With DFT (r2SCAN), we obtain for the 193Ir Mössbauer spectrum of ScIrH3 [Cmcm] a QS(Ir) of 3.41 mm/s, an iridium electric field gradient (V$_{zz}$) of 22.1 ×10²¹ V/m² and a (V$_{xx}$ − V$_{yy}$)/V$_{zz}$ at the Ir site of 0.09.
Calculations on Sc$_{2}$TiRh$_{5}$B$_{2}$ [#127] with r2SCAN+SOC (remark: The undoped crystal's own electrons and holes change the coefficient by 10 μV/K or more up to 10²¹ per cm³ at 300 K, up to 10²¹ at 600 K and up to 10²¹ at 900 K, and the second set's often at heavier doping and lower temperature too. Those values, of which some even have their sign reversed, hang on the overlap, and on giving electrons and holes the same relaxation time. r2SCAN can close a real gap) yield an intrinsic S$_{aa}$(900 K) of -18 uV/K.
Calculations on CaIrSn [#129] with DFT (r2SCAN) yield an Ir NQCC (absolute value) of 20.5 MHz and a highest Ir NQR frequency of 10.3 MHz.
With DFT (r2SCAN), we obtain for the 193Ir Mössbauer spectrum of NaIrIO$_{6}$ [#149] a QS(Ir) of -4.08 mm/s, an iridium electric field gradient (V$_{zz}$) of -26.0 ×10²¹ V/m² and a (V$_{xx}$ − V$_{yy}$)/V$_{zz}$ at the Ir site of 0.31.
Calculations on Ag2AuSiS4 [I-42m] with DFT (r2SCAN) yield a gold electric field gradient (V$_{zz}$) of 10.9 ×10²¹ V/m², a (V$_{xx}$ − V$_{yy}$)/V$_{zz}$ at the Au site of 0.00, an Au NQCC (absolute value) of 144 MHz and a highest Au NQR frequency of 72.2 MHz.
Calculations on As on In's site in Ca3In2As4 [Pnnm] with hybrid DFT (HSE06) yield a (1+/0) charge transition level above the VBM of 0.11 eV and a (1+/0) charge transition level below the CBM of 0.76 eV.
With DFT (r2SCAN), we obtain for Zr$_{8}$VSn$_{2}$ [#71] a T$_{CW}$ of 296 K.
Calculations on Sc3NiAu2Zn3 [P-62m] with DFT (r2SCAN) yield a (V$_{xx}$ − V$_{yy}$)/V$_{zz}$ at the Sc site of 0.02, a gold electric field gradient (V$_{zz}$) of 13.4 ×10²¹ V/m² and a (V$_{xx}$ − V$_{yy}$)/V$_{zz}$ at the Au site of 0.00.
With DFT (r2SCAN), we obtain for HfPt$_{2}$Al$_{3}$ [#26] a (V$_{xx}$ − V$_{yy}$)/V$_{zz}$ at the Hf site of 0.17.
With r2SCAN+SOC, we obtain for Sb$_{2}$Te$_{3}$ [#164] (remark: The undoped crystal's own electrons and holes change the coefficient by 10 μV/K or more up to 10¹⁸ per cm³ at 300 K, up to 10¹⁹ at 600 K and up to 10²⁰ at 900 K, and the second set's often at heavier doping and lower temperature too. Those values hang on the gap, and on giving electrons and holes the same relaxation time. r2SCAN usually makes a gap too narrow. HSE06 gives these bands a gap of 0.16 eV) an undoped thermopower S at room temperature with relaxation time inversely proportional to the DOS of 50 uV/K, an undoped thermopower S at 600 K with relaxation time inversely proportional to the DOS of 23 uV/K and an undoped thermopower S at 900 K with relaxation time inversely proportional to the DOS of 1 uV/K.
With r2SCAN and HSE06, we obtain for YbSrSi4N7 [P63mc] an integrated intensity of the strongest infrared absorption band of 3890 km/mol, a total IR intensity of 16319 km/mol and a maximum polar-mode LO frequency ω$_{LO}$ of 1078 cm-1.
With DFT (r2SCAN), we obtain for Lu$_{6}$IrO$_{12}$ [#148] an iridium electric field gradient (V$_{zz}$) of 8.30 ×10²¹ V/m² and a (V$_{xx}$ − V$_{yy}$)/V$_{zz}$ at the Ir site of 0.01.
Calculations on holes in Sr2CaAsN [Imma] with HSE06+SOC yield a thermoelectric power at 900 K and a carrier density of 1e+18 cm⁻³ of 600 uV/K, a thermoelectric power at 900 K and a carrier density of 1e+19 cm⁻³ of 409 uV/K, a thermoelectric power at 900 K and a carrier density of 1e+20 cm⁻³ of 236 uV/K and a thermoelectric power at 900 K and a carrier density of 1e+21 cm⁻³ of 121 uV/K.
Calculations on electrons in Ba8Bi4OF2 [I4/mmm] with r2SCAN+SOC (remark: The undoped crystal's own electrons and holes change the coefficient by 10 μV/K or more up to 10¹⁹ per cm³ at 300 K, up to 10²⁰ at 600 K and up to 10²⁰ at 900 K, and the second set's often at heavier doping and lower temperature too. Those values, of which some even have their sign reversed, hang on the gap, and on giving electrons and holes the same relaxation time. r2SCAN usually makes a gap too narrow. HSE06 gives these bands a gap of 0.38 eV) yield a maximum power factor per unit relaxation time (PF/τ) for Seebeck magnitudes ≥ 100 μV/K at 600 K of 3.6 ×10¹⁰ W/(m K² s).
Calculations on the 189Os Mössbauer spectrum of UOs3B2 [P6/mmm] with DFT (r2SCAN) yield an osmium isomer shift δ$_{IS}$ (rel. to Ir-189 source) of -0.17 mm/s.
With r2SCAN+rVV10, we obtain for HgGa2TeS3 [P1] a mercury electric field gradient (V$_{zz}$) of -11.5 ×10²¹ V/m², a (V$_{xx}$ − V$_{yy}$)/V$_{zz}$ at the Hg site of 0.57, a Hg NQCC (absolute value) of 108 MHz and a highest Hg NQR frequency of 56.8 MHz.
Calculations on a C atom occupying an Y lattice site ($\mathrm{C_{Y}}$) in bixbyite Y$_{2}$O$_{3}$ (Wyckoff 24d, x = 0.28, y = 0, z = 0.25) with r2SCAN with HSE06 band edges yield a (1+/1-) charge transition level above the VBM of 3.60 eV, a (1+/1-) charge transition level below the CBM of 2.05 eV, a (1-/2-) charge transition level above the VBM of 5.09 eV, a (1-/2-) charge transition level below the CBM of 0.57 eV, a (2-/3-) charge transition level above the VBM of 5.14 eV and a (2-/3-) charge transition level below the CBM of 0.51 eV.
With DFT (r2SCAN), we obtain for the 197Au Mössbauer spectrum of Y$_{4}$AuGe$_{8}$ [#25] a QS(Au) of -0.45 mm/s, a gold electric field gradient (V$_{zz}$) of -3.91 ×10²¹ V/m² and a (V$_{xx}$ − V$_{yy}$)/V$_{zz}$ at the Au site of 0.68.
Calculations on the 193Ir Mössbauer spectrum of ZrIrPtCu [Pmmm] with DFT (r2SCAN) yield a QS(Ir) of 3.16 mm/s, an iridium electric field gradient (V$_{zz}$) of 18.9 ×10²¹ V/m² and a (V$_{xx}$ − V$_{yy}$)/V$_{zz}$ at the Ir site of 0.72.
Calculations on PuNF [#129] with DFT (r2SCAN) yield a formation energy from the elements of -2.69 eV per atom.
With hybrid DFT (HSE06), we obtain for an oxygen divacancy ($\mathrm{Va_{O}}$–$\mathrm{Va_{O}}$) in rhombohedral LaAlO$_{3}$ [#167] a binding energy of the complex (p-type limit, E$_{F}$ = E$_{v}$, energy released on pairing) of -0.19 eV, a binding energy of the complex (E$_{F}$ = E$_{v}$ + E$_{g}$/2, energy released on pairing) of -0.19 eV and a binding energy of the complex (n-type limit, E$_{F}$ = E$_{c}$, energy released on pairing) of 0.30 eV.
Calculations on FeCu$_{4}$ [#166] with r2SCAN+SOC yield a MAE per unit volume of 0.27 MJ/m³ and an E$_{MCA}$ of 0.096 meV per magnetic atom.
With r2SCAN+rVV10 with HSE06 band edges, we obtain for P2/c Lu2WO6(001) on Fm-3m PbSe(110) (remark: this method missed its lab check) a CBO (Lu$_{2}$WO$_{6}$ − PbSe) of 1.25 eV.
With r2SCAN+SOC, we obtain for Fr$_{4}$RhO$_{4}$ [#12] a m$_{L}$(Rh) with the spin axis along [−0.79 0 1] of 0.003 μB, a m$_{L}$(O) with the spin axis along [−0.79 0 1] of 0.010 μB, a m$_{L}$(Rh) with the spin axis along [0.57 0 1] of 0.103 μB and a m$_{L}$(O) with the spin axis along [0.57 0 1] of 0.000 μB.